NiSi2Se5F (space group Cmmm) | r2SCAN+rVV10 | density: 4.00 g/cm³ | energy above competing phases: 195 meV/atom | cohesive energy: 3.89 eV/atom | states at Fermi level: 0.25 per eV per atom
TaNi2Si (space group I4/mmm) | r2SCAN | density: 10.78 g/cm³ | energy above competing phases: 274 meV/atom | cohesive energy: 5.84 eV/atom | states at Fermi level: 0.67 per eV per atom
InVO4 (space group Pmc21), no spin | r2SCAN | density: 5.32 g/cm³ | cohesive energy: 5.09 eV/atom [observed: InVO4 (phase not stated): density 4.61 g/cm³ (crystalline phase)]
WCrCoCaSe6 (space group P-31c) | r2SCAN | density: 5.66 g/cm³ | energy above competing phases: 198 meV/atom | cohesive energy: 4.09 eV/atom | states at Fermi level: 0.36 per eV per atom
ZrScSrN3 (space group P2_1/m) | r2SCAN | density: 5.49 g/cm³ | energy above competing phases: 26 meV/atom | cohesive energy: 6.06 eV/atom
NiY2SrO5 (space group Pnma) | r2SCAN+U | density: 5.52 g/cm³ | energy above competing phases: 41 meV/atom
AlGe12 (space group P-43m), treated as non-magnetic | r2SCAN | density: 5.05 g/cm³ | cohesive energy: 3.83 eV/atom | states at Fermi level: 0.081 per eV per atom
AlBiO3 (space group P-1) | r2SCAN | density: 6.29 g/cm³ | energy above competing phases: 89 meV/atom | cohesive energy: 5.09 eV/atom [observed: AlBiO3 (perovskite, R3c): density 8.201 g/cm³ (from unit-cell volume)]
Zn2Lu2O5 (space group Pc) | r2SCAN | density: 7.97 g/cm³ | energy above competing phases: 100 meV/atom | cohesive energy: 5.64 eV/atom
NiB8 (space group P-1) | r2SCAN | density: 3.59 g/cm³ | energy above competing phases: 54 meV/atom | cohesive energy: 6.02 eV/atom | states at Fermi level: 0.09 per eV per atom
Ir9Mn3B4 (space group P-6m2) | r2SCAN | density: 16.12 g/cm³ | cohesive energy: 6.45 eV/atom | states at Fermi level: 0.331 per eV per atom
Th4La2O11 (space group Cm) | r2SCAN | density: 8.44 g/cm³ | energy above competing phases: 27 meV/atom | cohesive energy: 7.71 eV/atom
OsFe4 (space group I4/mmm) | r2SCAN | density: 11.22 g/cm³ | energy above competing phases: 31 meV/atom | cohesive energy: 5.32 eV/atom | states at Fermi level: 0.51 per eV per atom
CdSb4Se4 (space group P-3m1) | r2SCAN+rVV10 | density: 6.07 g/cm³ | energy above competing phases: 29 meV/atom | cohesive energy: 2.88 eV/atom | states at Fermi level: 0.01 per eV per atom
SnBaSb2S6 (space group P2_1/m) | r2SCAN | density: 4.68 g/cm³ | energy above competing phases: 79 meV/atom | cohesive energy: 3.58 eV/atom
ZnCu4O3 (space group C2) | r2SCAN | density: 6.80 g/cm³ | energy above competing phases: 54 meV/atom | cohesive energy: 3.94 eV/atom | states at Fermi level: 0.11 per eV per atom